Calculated properties

| Formula | Method | Result |
|---|---|---|
| gas-phase ligand-exchange reaction BH2CH3 + SiH4 → BH3 + SiH3CH3 | ωB97X-D3(BJ) | new B–H bond length in the first product 1.20 Å; Mayer bond order of the new B-H bond in the first product 0.98; Hirshfeld atomic charge of boron in product 1 0.18 e; new Si–C bond length in the second product 1.87 Å; MBO of the newly formed Si–C bond in product 2 1.10; Si Hirshfeld charge (product 2) 0.31 e |
| gas-phase ligand-exchange reaction PtHF5 + BH3 → PtH2F4 + BH2F | ωB97X-D3(BJ) | separation between the B and H atoms of the second reactant's reacting bond 1.20 Å; Mayer bond order of the reacting B-H bond in the second reactant 0.98; Hirshfeld partial charge on the B atom of the second reactant 0.18 e |